DFT results

| Crystal | Space group | Functional | Remark | Result |
|---|---|---|---|---|
| TlLaSnTe3 | Imm2 | r²SCAN+rVV10 | without LO-TO splitting | highest Γ-point phonon frequency 134 1/cm |
| NaSbBr2F2 | Cmm2 | r2SCAN | - | ρ 3.72 g/cm^3; formation energy with respect to competing phases 86 meV/atom; cohesive energy of the solid 3.13 eV/atom |
| MgPdPt3In3 | R-3m | PBEsol | - | formation energy per atom -0.55 eV/atom |
| monoclinic zinc tungsten oxide | - | HSE06 | - | calculated lowest direct bandgap 4.43 eV |
| Y2CBr2 | R-3m | HSE06+D3 | - | calculated band gap 1.56 eV |
| SbPSe3 | P2_1/m | r2SCAN | - | average volume per atom 27.0 Å³/atom |
| YScCF2 | P3m1 | r²SCAN+rVV10 | - | formation energy per atom -2.70 eV/atom |
| diindium monoxide (In2O) | P-3m1 | HSE06 | - | average volume per atom 20.6 Å³/atom |